First-principles data

Calculations on Ga5Al3Te3Se5 in P3m1 (at 0.5 GPa) with DFT (LDA) yield a calculated band gap E_g of 0.34 eV.

Calculations on Mg2TiO4 in Imma (-2.4% biaxial strain in the (010) plane, other dimensions held) with DFT (r2SCAN) yield a calculated band gap E_g of 3.76 eV.

With vdW-DF2, we obtain for WMo2S2Te4 in P3m1 (+2% uniaxial strain along [11-20]) a calculated band gap E_g of 0.00 eV.

With HISS, we obtain for monoclinic C12H8AgN5O3 in C2, monoclinic a calculated band gap E_g of 3.82 eV.

With hybrid DFT (HSE06), we obtain for Co2ZrSi2 in I4/mmm a calculated band gap E_g of 0.00 eV.

Calculations on ReO3-type ScF3 (-1% uniaxial strain parallel to [110]) with hybrid DFT (HSE06) yield a calculated band gap E_g of 8.79 eV.

Calculations on trigonal MoZrSeTe3 in P3m1, trigonal (sheared by +2.25% between the [11-20] and [0001] axes) with hybrid DFT (HSE06) yield a calculated band gap E_g of 0.00 eV.

Calculations on spinel CuCr2Te4 (spin arrangement: tetrahedral) with hybrid DFT (HSE06) yield a calculated band gap E_g of 0.00 eV.

Calculations on tetragonal Mn2PdAl3 in P4/mmm, tetragonal (in the ferromagnetic phase) with DFT (LDA) yield a calculated band gap E_g of 0.00 eV.

With rev-vdW-DF2, we obtain for triclinic PbCd3Se2S2 in P1, triclinic (ordering with P1 symmetry, 68% of pairs unlike) a calculated band gap E_g of 1.13 eV.

With hybrid DFT (HSE06), we obtain for trigonal NaLa2Se3 in P-3m1, trigonal a calculated band gap E_g of 0.00 eV.

With hybrid DFT (HSE06), we obtain for tetragonal CsK2AsO4 in I-42m, tetragonal a calculated band gap E_g of 5.22 eV.

With vdW-DF2, we obtain for Y3Hg2Al7 in R-3m a calculated band gap E_g of 0.00 eV.

With DFT (r2SCAN), we obtain for monoclinic Sr2SiTeSe3 in P21/m, monoclinic a calculated band gap E_g of 2.00 eV.

Calculations on orthorhombic Hf3Pd4Si4 in Immm, orthorhombic with HSE12 yield a calculated band gap E_g of 0.00 eV.

With vdW-DF2, we obtain for tetragonal VMn2Si in P4/mmm, tetragonal ((001) plane strained biaxially by +3%) a calculated band gap E_g of 0.00 eV.

With ωB97X, we obtain for SrTa4O11 in P6322 (at 8 GPa) a calculated band gap E_g of 10.44 eV.

With TASK, we obtain for orthorhombic Ti2MoGe6 in C222, orthorhombic (+1% (001) biaxial strain, out-of-plane dimension fixed) a calculated band gap E_g of 0.00 eV.

With PBEsol+U, we obtain for monoclinic AuZrPO5 in C2/c, monoclinic a calculated band gap E_g of 2.38 eV.

With DFT-PBEsol, we obtain for tetragonal LaPdMnGe2 in I-4m2, tetragonal (spiral magnetic structure, 120° turn angle) a calculated band gap E_g of 0.00 eV.

With M06-SX, we obtain for Pb2BiNbO6 in C2/m a calculated band gap E_g of 2.89 eV.

Calculations on C2H5N3O3 in Cc with rVV10 yield a calculated band gap E_g of 3.00 eV.

With GW (G0W0@r2SCAN), we obtain for 10H-ZnS (remark: doubtful: the k-mesh, or the interpolation on it, may be too coarse) a calculated band gap E_g of 3.54 eV. In experiments on ZnS (phase not stated), the band gap is 3.54 eV (bulk).

With DFT-PBEsol, we obtain for orthorhombic MgGa2Te4 in Aem2, orthorhombic a calculated band gap E_g of 0.94 eV.